Calculated properties

Compound  Case  Functional  Remark  Result
amorphous SiO2 with 4.1 OH per nm²  band of the C-C stretch of CH bonded to two C and Ru (the lower in wavenumber of 2 such; one mode per cell) at the reacting site before the step O-H* + O-Ru(C5H5)* → (O)2Ru* + CpH (earlier: RuCp2 binds at O-H and loses Cp as CpH), 1.5 nm² cell  r²SCAN+rVV10  one small patch, and a learned potential made the glass  avg. bond length (stretching bonds) 1.435 Å; Cartesian interatomic force constant along the bond 27.5 eV/Å²; participation of the named motion in the band 77 %
amorphous InGaZnO4 with 6.9 OH per nm²  band of the O-H stretch of weakly hydrogen-bonded OH bonded to Ga and W (one mode per cell) at the reacting site after the step O-WF5* + H2O → O-WF4(OH)* + HF (earlier: WF6 binds at O-H and loses F as HF), 1.2 nm² cell  rev-vdW-DF2  one small patch, and a learned potential made the glass; the product may have lower forms  avg. bond length (stretching bonds) 0.981 Å
hydroxylated monoclinic HfO2(-111), with 2.3 terminal OH and 2.3 bridging OH per nm²  band of the Si-O stretch of O bonded to three Hf and Si (one mode per cell) at the reacting site after the step O-H* + SiCl4 → O-SiCl3* + HCl, 1.3 nm² cell  PBEsol  the product may have lower forms  avg. bond length (stretching bonds) 1.815 Å
(2×2)-O/Ru(0001), 0.25 ML in hcp hollow sites  band of the antisymmetric C-H stretch of CH3 bonded to In (4 modes per cell) at the reacting site after the step InMe3 → InMe2* + Me*, 1.0 nm² per periodic cell  rev-vdW-DF2  the product may have lower forms  avg. bond length (stretching bonds) 1.100 Å
otherwise H-passivated (110) surface of Si  band of the Si-H stretch of SiH bonded to Ge and two Si (one mode per cell) beside the reacting site before the step SiH2Cl2(g) → SiH2Cl* + Cl* (at two bonded surface atoms (bare Si and bare Ge)), 1.3 nm² per periodic cell  rev-vdW-DF2  -  avg. bond length (stretching bonds) 1.511 Å